Calculations on the gas-phase dissociation GeMe(OMe)2 → Ge(OMe)2 + CH3 with ωB97M-V//ωB97X-D3(BJ) (remark: not checked against measurements) yield a bond dissociation energy at 0 K of 0.92 eV.
Calculations on the splitting of a free CFBr2 molecule into neutral CBr2 and F fragments with PBE0-D3(BJ)//ωB97X-D3(BJ) (remark: not checked against measurements) yield a bond dissociation energy at 0 K of 4.37 eV.
With ωB97M-V//ωB97X-D3(BJ), we obtain for the gas-phase dissociation TiCl3(OiPr) → TiCl2(OiPr) + Cl (remark: not checked against measurements) a bond dissociation energy at 0 K of 3.82 eV.
Calculations on the gas-phase dissociation SiH2(OiPr) → SiH2 + OiPr with CCSD(T)//ωB97X-D3(BJ) (remark: not checked against measurements) yield a bond dissociation energy at 0 K of 3.81 eV.
Calculations on the gas-phase dissociation Hf(NMe2)(OH) → Hf(NMe2) + OH with CCSD(T)//ωB97X-D3(BJ) (remark: not checked against measurements) yield a bond dissociation energy at 0 K of 5.70 eV.
Calculations on the gas-phase dissociation IrCp(C2Me2)(CO) → Ir(C2Me2)(CO) + Cp (C2Me2: 2-butyne) with ωB97M-V//ωB97X-D3(BJ) (remark: not checked against measurements) yield a bond dissociation energy at 0 K of 3.80 eV.
Calculations on the gas-phase dissociation ZnMe(CH2SiMe3) → Zn(CH2SiMe3) + CH3 with ωB97M-V//ωB97X-D3(BJ) (remark: not checked against measurements) yield a bond dissociation energy at 0 K of 3.17 eV.
With ωB97M-V//ωB97X-D3(BJ), we obtain for the gas-phase dissociation GaH3(OH2) → GaH3 + H2O (remark: not checked against measurements) a bond dissociation energy at 0 K of 0.46 eV.
With ωB97M-V//ωB97X-D3(BJ), we obtain for the gas-phase dissociation PtBr3 → PtBr2 + Br (remark: not checked against measurements) a bond dissociation energy at 0 K of 1.45 eV.
Calculations on the gas-phase dissociation Nb(OH) → Nb + OH with ωB97M-V//ωB97X-D3(BJ) (remark: not checked against measurements) yield a bond dissociation energy at 0 K of 4.70 eV.
Calculations on the gas-phase dissociation BHEt2 → BEt2 + H with r2SCAN-D4//ωB97X-D3(BJ) (remark: not checked against measurements) yield a bond dissociation energy at 0 K of 4.19 eV.
With B2GP-PLYP-D3(BJ)//ωB97X-D3(BJ), we obtain for the gas-phase dissociation MoOCl(OMe) → MoOCl + OCH3 (remark: not checked against measurements) a bond dissociation energy at 0 K of 4.21 eV.
With CCSD(T)//ωB97X-D3(BJ), we obtain for the gas-phase dissociation TiCl(NMe2) → TiCl + NMe2 (remark: not checked against measurements) a bond dissociation energy at 0 K of 3.83 eV.
With PBE0-D3(BJ)//ωB97X-D3(BJ), we obtain for the gas-phase dissociation SiH2(OMe2) → SiH(OMe2) + H (remark: not checked against measurements) a bond dissociation energy at 0 K of 3.15 eV.
Calculations on the gas-phase dissociation SnMe2Br → SnMe2 + Br with PBE0-D3(BJ)//ωB97X-D3(BJ) (remark: not checked against measurements) yield a bond dissociation energy at 0 K of 2.56 eV.
Calculations on the gas-phase dissociation GeH(NH2) → GeH + NH2 with CCSD(T)//ωB97X-D3(BJ) (remark: not checked against measurements) yield a bond dissociation energy at 0 K of 3.77 eV.
Calculations on the gas-phase dissociation GeMe2(CF3) → GeMe2 + CF3 with B2GP-PLYP-D3(BJ)//ωB97X-D3(BJ) (remark: not checked against measurements; a structure keeps a stray imaginary mode) yield a bond dissociation energy at 0 K of 2.11 eV.
With B2GP-PLYP-D3(BJ)//ωB97X-D3(BJ), we obtain for the gas-phase dissociation hmds → (CH3)3SiN + SiMe3 (parent molecule: bis(trimethylsilyl)aminyl radical) (remark: not checked against measurements) a bond dissociation energy at 0 K of 4.38 eV.
With PBE0-D3(BJ)//ωB97X-D3(BJ), we obtain for the splitting of a free RuCl3(OH) molecule into neutral RuCl2(OH) and Cl fragments (remark: not checked against measurements; a ground state's spin is unsure) a bond dissociation energy at 0 K of 2.50 eV.
With B2GP-PLYP-D3(BJ)//ωB97X-D3(BJ), we obtain for the splitting of a free InHF molecule into neutral InH and F fragments (remark: not checked against measurements) a bond dissociation energy at 0 K of 3.55 eV.
With r2SCAN-D4//ωB97X-D3(BJ), we obtain for the dissociation of gaseous Co(SiH3) into Co and SiH3 (remark: not checked against measurements) a bond dissociation energy at 0 K of 2.40 eV.
Calculations on the gas-phase dissociation MoCl5(NCO) → MoCl4(NCO) + Cl with B2GP-PLYP-D3(BJ)//ωB97X-D3(BJ) (remark: not checked against measurements) yield a bond dissociation energy at 0 K of 1.73 eV.
With ωB97M-V//ωB97X-D3(BJ), we obtain for the gas-phase dissociation GeH2(NCMe) → GeH2 + MeCN (NCMe: acetonitrile) (remark: not checked against measurements) a bond dissociation energy at 0 K of 0.63 eV.
With PBE0-D3(BJ)//ωB97X-D3(BJ), we obtain for the dissociation of gaseous Rh(OH) into Rh and OH (remark: not checked against measurements; a ground state's spin is unsure; an atom's spin-orbit lowering may be too small) a bond dissociation energy at 0 K of 2.92 eV.